DFT results

r²SCAN+rVV10//rev-vdW-DF2 gives the reaction Rh(acac)(CO)2* → Rh(CO)2* + acac* on Rh(111) precovered with 5.7 NH per nm² (1.57 nm² cell, acac: acetylacetonate) (remark: the same calculation in rev-vdW-DF2 missed its lab check on clean surfaces' barriers; DFT didn't follow the whole path; the slab's lower magnetic state isn't used) a forward activation barrier from the adsorbed reactant of 1.57 eV, a transition-state energy relative to the gas-phase reactant of -1.38 eV and a coverage-induced shift of the transition-state energy from its clean-surface value, both relative to the gas phase of 1.62 eV.
RPBE//rev-vdW-DF2 gives the reaction Ru(PhEt)(chd)* → Ru(chd)* + PhEt* on Ru(0001) precovered with 5.0 O per nm² (1.59 nm² cell, PhEt: ethylbenzene, chd: 1,3-cyclohexadiene) (remark: DFT didn't follow the whole path; the saddle is mainly another motion than the bond's breaking; the reactant is unbound in this method, so this means little) a forward activation barrier from the adsorbed reactant of 1.41 eV.
rev-vdW-DF2 gives CH₂C(O)CHC(CH₂)O* → CH₂C(O)CHC(CH)O* + H* on Mo(321) (remark: this method missed its lab check) a forward activation barrier from the adsorbed reactant of 0.47 eV.
rev-vdW-DF2 gives the surface reaction SiCl₂* → SiCl* + Cl* on the Si-terminated MnP-type RhSi(011) surface (axes b < a < c) (remark: this method missed its lab check) a forward activation barrier from the adsorbed reactant of 0.29 eV and a transition-state energy relative to the gas-phase reactant of -2.42 eV.
RPBE//rev-vdW-DF2 gives the elementary step CH₃CH(CH₃)N* + * → CH₃C(CH₃)N* + H* on CoSi₂(111) with Si termination a forward activation barrier from the adsorbed reactant of 0.59 eV.
RPBE//rev-vdW-DF2 predicts that Mo(NH₃)Br₂* → MoBr₂* + NH₃* on the Mo/N-terminated β-Mo₂N(001) surface has a forward activation barrier from the adsorbed reactant of 0.96 eV.
optB88-vdW//rev-vdW-DF2 predicts that bond cleavage in Ta(CH₃)₂Cl₂* yielding Ta(CH₃)₂Cl* + Cl* on ε-TaN(101̄1) terminated by N atoms (remark: the same calculation in rev-vdW-DF2 missed its lab check) has a forward activation barrier from the adsorbed reactant of 0.04 eV.
optB88-vdW//rev-vdW-DF2 predicts that the reaction Cu(Me-amd)* → Cu(CH3NC(CH3)NCH2)* + H* on Al-terminated θ-CuAl2(001) (Me-amd: N,N'-dimethylacetamidinate) (remark: the same calculation in rev-vdW-DF2 missed its lab check; the surface itself rearranges) has a forward activation barrier from the adsorbed reactant of 0.64 eV and a transition-state energy relative to the gas-phase reactant of -3.85 eV.
rev-vdW-DF2 predicts that the reaction CCHCHCHC* → CHCHCHC* + C* on Si-terminated ZrSi2(021) (axes c < a < b) (remark: this method missed its lab check) has a forward activation barrier from the adsorbed reactant of 0.88 eV.
optB88-vdW//rev-vdW-DF2 predicts that I atom transfer from adsorbed SiCl₃I to the Si-terminated C54-TiSi₂(111) surface, leaving SiCl₃* (remark: the same calculation in rev-vdW-DF2 missed its lab check) has a forward activation barrier from the adsorbed reactant of 0.28 eV and a transition-state energy relative to the gas-phase reactant of -0.30 eV.
r²SCAN+rVV10//rev-vdW-DF2 predicts that the dissociation of adsorbed Al(CH₃CH(CH₂)CH₃)Cl₂ into adsorbed Al(CH₃CH(CH₂)CH₃)Cl and Cl on Al/Ni-terminated NiAl(110) (remark: the same calculation in rev-vdW-DF2 missed its lab check) has a forward activation barrier from the adsorbed reactant of 0.40 eV and a transition-state energy relative to the gas-phase reactant of -1.51 eV.
r²SCAN+rVV10//rev-vdW-DF2 gives the reaction AlH(CH3)* → AlH* + CH3* on Al/Sc-terminated Al3Sc(111) (remark: the same calculation in rev-vdW-DF2 missed its lab check) a forward activation barrier from the adsorbed reactant of 1.24 eV.